DFT results

formula & space group & functional & result \\
\hline
Co1 F6 Ra1 & P-1 & r2SCAN+U & energy above hull 0.0 meV/atom; density 5.88 g/cm³; formation energy with spin-orbit coupling -2.774 eV/atom \\
Mg12ZnIn3 & P4/mmm & r²SCAN & resistivity times mean free path along worst axis 12.5 ×10⁻¹⁶ Ω m² \\
Ir1 O3 Sr1 & C2/c & r²SCAN & electrons per atom (filled shells, Ir 5d) 6.8; band centre from the Fermi level (filled shells, Ir 5d) -4.07 eV; electrons per atom (filled shells, O 2p) 5.0; band centre from the Fermi level (filled shells, O 2p) -4.27 eV \\
Cu1 Mg2 Zr1 & I4/mmm & r²SCAN & bulk modulus 72 GPa \\
Gd2YTe4 & P2/m & r2SCAN+rVV10 & nearest neighbours (Y–Te) 3.03 Å; nearest neighbours (Gd–Te) 3.05 Å \\
B1 Co2 Rh1 Sc1 & P4/mmm & r²SCAN & log moment slope with log volume 2.69; hydrostatic bulk modulus 172 GPa \\
Bi2 Cu2 O4 Se2 Y1 & I4/mmm & r²SCAN & electrons per atom (filled shells, Y 4d) 1.1; band centre from the Fermi level (filled shells, Y 4d) -4.26 eV; electrons per atom (filled shells, Bi 6s) 1.7; band centre from the Fermi level (filled shells, Bi 6s) -9.58 eV; electrons per atom (filled shells, Bi 6p) 1.5; band centre from the Fermi level (filled shells, Bi 6p) -4.67 eV \\
TaMoCo4 & P-3m1 & r2SCAN+SOC & magnetic anisotropy constant -2.72 MJ/m³; magnetic anisotropy energy -0.32 meV per magnetic atom; spin magnetisation 1.11 T \\
manganese iron cyclotetraphosphate (MnFeP4O12) & C2/c & r2SCAN+U & elastic constant (C11) 76.9 GPa; elastic constant (C12) 38.8 GPa; elastic constant (C13) 42.8 GPa; elastic constant (C22) 129 GPa; elastic constant (C23) 60.8 GPa; elastic constant (C33) 88.1 GPa \\
Cr1 Hf1 Zn4 & F-43m & r²SCAN & mean Bader charge (Hf) 1.33 e; mean Bader charge (Cr) 0.36 e; mean Bader charge (Zn) -0.42 e \\
Hf2 Mg1 Zr3 & P4/mmm & r²SCAN & nearest neighbours (Hf–Zr) 3.12 Å; nearest neighbours (Mg–Mg) 3.15 Å; nearest neighbours (Zr–Zr) 3.15 Å \\
NaCa3(CO3)4 & R32 & r²SCAN & magnetic moment 0.1 μB/atom \\
Ba1 Ge3 O10 Sc2 & P2_1/m & r²SCAN & electrons per atom (filled shells, Ba 5p) 5.9; band centre from the valence band top (filled shells, Ba 5p) -10.00 eV; electrons per atom (filled shells, Sc 3d) 1.1; band centre from the valence band top (filled shells, Sc 3d) -2.39 eV; electrons per atom (filled shells, Ge 4s) 0.5; band centre from the valence band top (filled shells, Ge 4s) -6.76 eV \\
Ga4 Sr3 Zn7 & C2/m & r²SCAN & states at the Fermi level 0.33 per eV per atom \\
Ag2 As1 Au1 S4 & I-4 & r2SCAN shifted to the HSE06 gap & computed onset above band gap 0.02 eV; onset of direct absorption at 10 per μm 1.77 eV; direct absorption at 589 nm 27 per μm; efficiency of an ideal solar cell 0.5 μm thick by direct absorption 29.2 % \\
Ca3 Na2 Np1 O6 & C2/m & r²SCAN & distance to the next valence band of its spin 0.00 eV \\
Ge2 S2 Te1 & Cc & HSE & computed least direct gap 2.24 eV; computed band gap with spin-orbit coupling 1.82 eV; computed least direct gap with spin-orbit coupling 2.18 eV \\
Gd2 Ge1 Mo1 O8 & I-4 & r²SCAN & energy above hull 0.0 meV/atom; cohesive energy 6.21 eV/atom; density 6.86 g/cm³ \\
Sc3SnS6 & R-3 & r²SCAN & bulk modulus 72 GPa \\
SrCa3Au2 & Pmc21 & r²SCAN & resistivity times mean free path along worst axis 29.9 ×10⁻¹⁶ Ω m² \\
CsScVI6 & P312 & r2SCAN+U+rVV10 & electron density of states mass 4.9 m_e; effective density of conduction states at 300 K 2.7e+20 per cm³; distance to the next conduction band of its spin 0.02 eV; distance to the conduction bottom of the other spin 0.05 eV; hole mass 23 m_e; hole density of states mass 9.3 m_e \\
PbTcO4Br & C2/m & r2SCAN+rVV10 & mean Bader basin volume (Pb) 22.2 Å³; mean Bader basin volume (Tc) 11.3 Å³; mean Bader basin volume (O) 17.8 Å³; mean Bader basin volume (Br) 37.7 Å³ \\
Hf3NbGa2 & Cmmm & r²SCAN & quadrupole coupling size (Ga) 7.45 MHz; highest NQR line (Ga) 3.73 MHz \\
C17H14O3S & P-1 & r2SCAN+rVV10 shifted to the HSE06 gap & refractive index at long wavelengths 1.81; electronic permittivity 3.27; refractive index at 589 nm 1.87; birefringence at long wavelengths 0.418; birefringence at 589 nm 0.488; Abbe number 17 \\